First-principles data

[r²SCAN] Mg3TiO5 in P3: density = 3.74 g cm⁻³, decomposition energy ΔEd (compound minus competing phases) = 58 meV atom⁻¹, cohesive energy (E_coh) = 5.73 eV/atom
[r²SCAN] MgSc4ON4 in I4/m: compression modulus = 198 GPa